DFT results

formula; space group; system; theory; result; measured
MgTe; P63mc; -; PBE; "lattice constant a 4.605 Å; lattice constant c 15.01 Å; density 3.660 g/cm³; mean distance to the nearest neighbour 2.817 Å; shortest distance between two atoms 2.815 Å"; MgTe (wurtzite, P63mc): density 3.85 g/cm³
Ga3PAsSb; P3m1; -; PBEsol; "lattice constant a 4.056 Å; lattice constant c 9.969 Å"; -
Si2GeN4; P21/m; C substituting for N (site 2 of 4), 1 in 16; PBEsol; "lattice constant a 7.769 Å; lattice constant b 2.984 Å; lattice constant c 7.767 Å; mean distance from the doped site to its 3 nearest neighbours 1.840 Å; change in volume per atom 1.254 %"; -
CaMg2; P63/mmc; -; PBE; "lattice constant a 6.241 Å; lattice constant c 10.07 Å; density 1.735 g/cm³; mean distance to the nearest neighbour 3.255 Å; mean distance from Ca to its 16 nearest neighbours 3.682 Å"; a = 6.225, c = 10.18 Å (hexagonal, X-ray diffraction)